InGaZnO4 (space group P2/m), Li migration by the interstitial mechanism, with its cations ordered, path: the lowest for long-range travel along one line, charge +1 | r²SCAN (remark: a rival form or path lies close; not checked against measurements) | pressure derivative of the migration barrier, dE_m/dP 2.6 Å³ | rate of change of the diffusion barrier with equibiaxial tensile strain in the (001) plane 0 meV/% | change in migration barrier per unit tensile strain, uniaxial stress along [100] -40 meV/%